First-principles data

SrNdAlGeO6 (001) (space group P21/m, no. 11) by DFT (r2SCAN) → surface energy 1.4 J/m2
CuAu2NbSe4 (111) (space group P-42m, no. 111) by r2SCAN+rVV10 (remark: may be polar) → surface energy 0.7 J/m2
Ti5Si3 (10-10) (space group P63/mcm, no. 193) by DFT (r2SCAN) → surface energy 2.4 J/m2
ScAg3Hg2 (space group C2/m), (001) surface by DFT (r2SCAN) → surface energy 0.6 J/m2